Calculations on monoclinic Pt₃SeS₅ (Cm) with mTASK (remark: doubtful) yield a hole eff. mass (directional harmonic avg.) of 1.292 m_e.

Calculations on a neutral Ge-on-Pd antisite defect (GePd) in orthorhombic Pt₂PdGe (platinum palladium germanide) (Fmmm) (32-atom supercell, referenced to the pure elements) with r2SCAN yield an E_f of 1.8 eV.

Calculations on Ir on the Pt site (IrPt) (next to 3 Pd and 9 Pt) in hexagonal Pt₆Pd₂Cu intermetallic (P6̄m2) (16.7% Ir substitution) with r2SCAN yield a D(E) averaged from about 0.4 eV below to about 0.4 eV above EF of 1.209 states/eV per atom.

Calculations on Cr on the Ta site (CrTa) in cubic Ta₃Sn intermetallic (Pm3̄n) (sublattice concentration 1/24) with HSE06 yield an energy of substitution of 1.7 eV.

Calculations on the (0 1 0) surface of orthorhombic ScTaO₄ (scandium orthotantalate) (Pmn2₁) (12.6 Å slab) with PBEsol yield a calculated band-gap energy of 3.9 eV.

With r2SCAN, we obtain for a neutral Sc vacancy defect (VSc) in tetragonal ScRu₂Ga₂ intermetallic (P4/mbm) (30-atom supercell) a D(E) averaged from about 0.4 eV below to about 0.4 eV above EF of 0.409 states/eV per atom.

Calculations on Se on the S site (SeS) (site 2 of 7) in trigonal TiSn₃S₇Te (P3m1) (sublattice concentration 1/21) with LDA yield a D(E) averaged from about 0.4 eV below to about 0.4 eV above EF of 0.321 states/eV per atom.

Calculations on hexagonal LaScMn₆Rh₆P₈ (P6̄m2) with PBEsol yield a formation energy of -0.9 eV atom⁻¹.